crystal; space group; case; functional; remark; electron work function [eV]
(11-20)-oriented hexagonal V4AlC2P surface; P-6m2, No. 187; 7.4 Å film; DFT-PBEsol; -; 4.05
HfGaAl; P4/nmm; (001) surface, 7.0 Å film; DFT (r2SCAN); -; 4.06
(11-20)-oriented trigonal Ti2Co2NiSi4 surface; P-3m1, No. 164; 7.6 Å film; DFT (r2SCAN); -; 4.45
(10-10)-oriented rhombohedral V3Cr3Ge2 surface; R32, No. 155; 9.4 Å film; DFT (LDA); -; 4.32
AuPd2InSn2; -; (10-10)-cut slab, about 12 Å thick (on the ordered crystal's own axes), with Pb for the outermost Sn; DFT-PBEsol; doubtful: the cells may differ in a second way, such as a distortion that only some of them made, so their differences needn't come from the stated change; 4.01
HfIn2; I41/amd; (001) surface, 20.1 Å film; MS-B86bl; -; 3.75
NiAs-type NbS; P63/mmc; (11-20) surface, 4.9 Å film; DFT-PBEsol; -; 3.77
(110)-oriented orthorhombic Ag9Cu surface; Pmmm, No. 47; 9.3 Å film; HSE12s; -; 4.23
(001)-oriented orthorhombic TiV5W6 surface; Immm, No. 71; 6.5 Å film; DFT (r2SCAN); -; 4.95
Mg4ZrAg5; P4/mmm; (110) surface, 9.0 Å film; r²SCAN+SOC; -; 3.98
(100)-oriented tetragonal Zr3Al2 surface; P42/mnm, No. 136; 7.6 Å film; DFT (r2SCAN); -; 3.63
(110)-oriented tetragonal NbW2Ge2Si4 surface; I4mm, No. 107; 6.9 Å film; BLYP; -; 3.73
(110)-oriented cubic CrIrAl2 surface; Fm-3m, No. 225; 8.5 Å film; DFT (LDA); -; 4.94
(0001)-oriented hexagonal MoPt3Pd3 surface; P63/m, No. 176; 9.0 Å film; optB88-vdW; -; 5.43
Ir8Rh; -; (100)-cut slab, about 8 Å thick ({110} on the underlying cubic axes), with Co for the outermost Ir; DFT (r2SCAN); -; 4.52
monoclinic Zr2Sn3S3Se7; Cm, No. 8; nanosheet, 2 layers; rVV10; doubtful; 6.11